Computed values

a-InGaZnO4 model prepared by cooling at 270 K/ps, Zn atom (bonded to 4 O; 3.42 Å from the defect) at interstitial H (charge -1; as a hydroxyl; nearest metals Ga at 2.5 Å, Ga at 2.6 Å, Zn at 2.6 Å, Ga at 2.8 Å and Zn at 2.9 Å)
functional: r²SCAN
remark: such values missed their lab check; a learned potential made the glass; it may ionize in a larger cell; metals trap two of the electrons, and in HSE06 such forms are almost never as stable as charge +1; the sign means little, as η is near 1
⁶⁷Zn NMR quadrupolar coupling parameter C_Q: 20.2 MHz
electric field gradient asymmetry parameter: 0.94